First-principles data

CoPtCu2 (Cmmm), on the lattice of CoNiCu2 by LDA (VWN) → calculated bandgap 0.00 eV
In3P2As (Imm2), +4.5% uniaxial strain along [100] by LDA (remark: doubtful: the gap is so narrow that the bands may be crossed or inverted) → calculated bandgap 0.05 eV
orthorhombic perovskite barium titanate by GW (G₀W₀@LDA) → calculated bandgap 3.80 eV [measured: BaTiO3 (perovskite, P4mm): band gap = 3.3 eV (approximate)]
RbRu4O8 (I4/m) by PBEsol → calculated bandgap 0.00 eV
antifluorite lithium telluride (Fm-3m, No. 225) by HSE06@PBE → calculated bandgap 3.11 eV
HfO2 (hafnium oxide) (P42/mnm, No. 136), using the TiO2 cell parameters by GW (G₀W₀@PBE) → calculated bandgap 6.02 eV [measured: unstrained HfO2 (phase not stated): band gap = 5.68 eV]
zinc blende indium phosphide by PBEsol → calculated bandgap 0.56 eV [measured: band gap = 1.35 eV (sphalerite, at Γ)]
PbSi7C8 (P3m1, No. 156), -2% [0001] uniaxial strain by GFN1-xTB (tight binding) → calculated bandgap 1.47 eV
wurtzite magnesium oxide (P63mc, No. 186) by GW (G₀W₀@PBE) → calculated bandgap 5.56 eV [measured: MgO (magnesia, Fm-3m): band gap = 7.8 eV]
ordered W0.5Mo0.5S0.75Se1.25 (P3m1, No. 156), ε_biax = -1% in the (0001) plane by PBE+D3(BJ) → calculated bandgap 0.61 eV
MoSSe, sheet, +1% biaxial strain in its plane by HSE06@PBE → calculated bandgap 2.17 eV
HfPtS2Se2 (Pm), +2.25% shear strain between [010] and [100] by HSE06@PBE → calculated bandgap 0.85 eV
wurtzite aluminum nitride, -0.75% [11-20] uniaxial strain by rev-vdW-DF2 → calculated bandgap 4.42 eV [measured: unstrained AlN (2H, P63mc): band gap = 6.2 eV (direct)]
ordered Hf0.5Ti0.5O2 (Pmn21, No. 31), +3% uniaxial deformation along [010], cell otherwise fixed by PBEsol → calculated bandgap 3.35 eV [measured: Hf0.5Ti0.5O2 (orthorhombic, Pbcn): optical gap = 3.42 eV (film, annealed, indirect allowed transition, XPS Hf:Ti 0.38:0.62, optical absorption)]
NiCd2MgO4 (P3m1, No. 156) by HSE06 → calculated bandgap 0.00 eV
PdAl (R-3m) by SCAN → calculated bandgap 0.00 eV
MgGe2TiO5 (P3m1, No. 156) by rVV10 (remark: doubtful: the smearing may have much effect on the result) → calculated bandgap 0.16 eV
Al3GaIn2N6 (P31m, No. 157), P31m configuration, 33% heteroatomic pairs by PBEsol+D3(BJ) → calculated bandgap 1.07 eV
In2MoCsF6 (Fm-3m, No. 225) by rev-vdW-DF2 → calculated bandgap 0.00 eV
Pr3InO (Pm-3m) by PBEsol → calculated bandgap 0.00 eV
VNCl (Cmmm, No. 65), at 6 GPa by PBE → calculated bandgap 0.00 eV
SnSiC2 (P3m1) by r²SCAN → calculated bandgap 1.38 eV
SnTiSe4 (P-3m1, No. 164) by r²SCAN+D3(BJ)-ATM → calculated bandgap 0.00 eV
FeNi3 (R-3m, No. 166), ε_biax = +1.5% in the (0001) plane by PBEsol → calculated bandgap 0.00 eV